HSE12 predicts that Ga2N [P6_3mc, no. 186] has a theoretical band gap of 0.00 eV. HSE06 hybrid DFT gives Ca2AgO6I [R3] (+3% uniaxial strain along [1-100]) a theoretical band gap of 2.75 eV. r2SCAN meta-GGA predicts that Sr2CuPdAl6 [Amm2] has a theoretical band gap of 0.00 eV. r2SCAN meta-GGA predicts that CuZn2Ga [P63/mmc] (on the lattice of RhZn2Ga) has a theoretical band gap of 0.00 eV. r2SCAN meta-GGA gives La4Pt2Cu3Ag3 [Fmm2] a theoretical band gap of 0.00 eV. HSE06 hybrid DFT predicts that LuMoO4Br [P-1, no. 2] has a theoretical band gap of 3.14 eV. HISS gives Li3SbSe2Te2 [Cmm2, no. 35] a theoretical band gap of 2.35 eV. HSEsol predicts that In2AlN3 [Cmc2_1, no. 36] has a theoretical band gap of 2.02 eV. HSE12s gives HfSSe [P3m1, no. 156] (-1% (0001) biaxial strain) a theoretical band gap of 0.84 eV. As measured, HfSe2 (phase not stated) has a band gap of 1.13 eV (indirect, bulk). r2SCAN+D3(BJ) predicts that HfSe2 [R-3m, no. 166] has a theoretical band gap of 0.70 eV. HISS gives YCuSn [P6_3mc, no. 186] (fixed ZrCuSn cell) a theoretical band gap of 0.00 eV. r2SCAN meta-GGA gives Y2Cu2GeSn [P-6m2] (on the lattice of La2Cu2GeSn) a theoretical band gap of 0.00 eV.